When trigonal CaInIrO6 (space group P-31c) is calculated with r2SCAN, the mean spins with what they induce (Ir) is 1.97 μB.
When orthorhombic Cd2MgMnTe4 (space group Pmm2) is calculated with r2SCAN, the mean spins with what they induce (Mn) is 4.94 μB.
When trigonal FeGe2O9Sr3 (space group P-3m1) is calculated with r2SCAN, the mean spins with what they induce (Fe) is 3.98 μB.
When tetragonal Cs4O5Rh (space group I4) is calculated with r2SCAN, the mean spins with what they induce (Rh) is 3 μB.
We ran r2SCAN+U on Na2CoSi4O10 (space group P-1) and found that its mean spins with what they induce (Co) is 3 μB.
We ran r2SCAN+U on orthorhombic BaBiEu2Na3Sb2 (space group Amm2) and found that its mean spins with what they induce (Eu) is 6.98 μB.
When tetragonal Pt3Rh2 (space group I4/mmm) is calculated with r2SCAN, the mean spins with what they induce (Rh) is 1.2 μB.
We ran r2SCAN+U+rVV10 on monoclinic Br4FeH (space group Cc) and found that its mean spins with what they induce (Fe) is 5 μB.